{"formula": "corundum-type In2S3(0001)", "case": "11.9-Å-thick slab", "xc": "DFT (LDA)", "remark": "doubtful: it includes the strain energy of another functional's geometry", "specific surface energy [J/m²]": 0.28}
{"formula": "V3S4(0001)", "sg": "P63/m", "case": "6.4-Å-thick slab", "xc": "vdW-DF", "remark": "doubtful", "work function Φ [eV]": 4.71}
{"formula": "LiMgN", "case": "(101) film, about 12 Å thick, with Cu for the outermost Li", "xc": "DFT (PBEsol)", "electron affinity (EA) [eV]": 2.32}
{"formula": "InGa5N6", "sg": "P3m1", "case": "O substituting for N (site 1 of 6), 1 in 18", "xc": "DFT (LDA)", "calculated largest Eg near the Fermi energy [eV]": 0.564, "calculated HOMO-LUMO gap [eV]": 0.000}
{"formula": "ordered In0.75Ga0.25P", "sg": "P-43m", "case": "neutral In-on-P antisite, 32 atoms per supercell", "xc": "DFT (PBEsol)", "remark": "doubtful", "net spin magnetic moment per cell [μB]": 0.125, "maximum site-projected spin moment [μB]": 0.009}
{"formula": "Pt2Si", "sg": "I4/mmm", "case": "(100) surface, 3.9 Å film", "xc": "DFT (PBE)", "remark": "doubtful: it includes the strain energy of another functional's geometry", "specific surface energy [J/m²]": 1.56}
{"formula": "Ta2NbGe6", "sg": "C222", "xc": "PET-OMAD-S (machine-learned potential)", "V/N [Å3/atom]": 15.8}
{"formula": "ordered Al0.5Ga0.5P", "sg": "Cm", "xc": "r²SCAN+D3(BJ)", "mh* (harmonic average over directions) [m_e]": 0.293}
{"formula": "TiSi(010)", "sg": "Cmmm", "case": "12.4-Å-thick slab", "xc": "PBE+rVV10L", "remark": "doubtful: it includes the strain energy of another functional's geometry", "specific surface energy [J/m²]": 1.38}
{"formula": "Bi2Sb2S3Te2Se", "sg": "Cm", "xc": "PET-OMAD-S+D3(BJ) (machine-learned potential)", "bulk modulus [GPa]": 40}
{"formula": "MgCdZnO3", "sg": "Cm", "case": "neutral missing Mg atom, 24-atom supercell at +1% (11-20) epitaxial strain", "xc": "DFT (PBEsol)", "mean radial shift ⟨Δr⟩ of the defect's first neighbours (negative if inward) [Å]": 0.164, "greatest distance moved by any host atom [Å]": 0.188}
{"formula": "VMoC(100)", "sg": "I-4m2", "case": "8.3-Å-thick slab", "xc": "DFT (PBEsol)", "specific surface energy [J/m²]": 2.48}
{"formula": "GaAl2As3", "sg": "Imm2", "xc": "HSE06@PBE", "calculated energy band gap [eV]": 1.89}
{"formula": "InGaO3(0001)", "sg": "R-3", "case": "18.8-Å-thick slab", "xc": "DFT (PBE)", "electron affinity (EA) [eV]": 4.39}
{"formula": "VCr2O6(001)", "sg": "P42/mnm", "case": "17.1-Å-thick slab", "xc": "DFT (PBEsol)", "specific surface energy [J/m²]": 1.54}
{"formula": "NiAs-type SnCu", "case": "Au substituting for Cu, x_Au = 12.5%", "xc": "DFT (PBE)", "average DOS within approximately ±0.4 eV of the Fermi level [states/eV per atom]": 0.314}
{"formula": "ScAgS2", "sg": "R3m", "xc": "hybrid DFT (HSE06)", "calculated energy band gap [eV]": 2.11}
{"formula": "Ag2GeO3(100)", "sg": "Pmmn", "case": "7.6-Å-thick slab", "xc": "DFT (PBE)", "remark": "doubtful: it includes the strain energy of another functional's geometry", "specific surface energy [J/m²]": 0.57}
{"formula": "BiSb5Se3Te6", "sg": "Cm", "xc": "PBE+D3(BJ)", "calculated HOMO-LUMO gap [eV]": 0.147}
{"formula": "1T-TaSe2", "case": "ultrathin sheet, 1L nanosheet", "xc": "optB88-vdW", "average DOS within approximately ±0.2 eV of the Fermi level [states/eV per atom]": 0.622}
{"formula": "LiNiO2", "sg": "C2/m", "xc": "PET-OMat-S (machine-learned potential)", "V/N [Å3/atom]": 8.6}
{"formula": "YScTaNbO8", "sg": "P2", "xc": "DFT (PBEsol)", "electron band mass [m_e]": 2.13}
{"formula": "In6PAs4Sb", "sg": "Pm", "xc": "DFT (r2SCAN)", "cell length a [Å]": 7.535, "b-axis lattice constant [Å]": 4.348, "unit-cell parameter c [Å]": 10.66}
{"formula": "ThBiSe", "sg": "P4/nmm", "case": "Lu substituting for Th, 1 out of 8", "xc": "r²SCAN+SOC", "remark": "doubtful: it includes the strain energy of another functional's geometry", "energy of substitution [eV]": 0.14}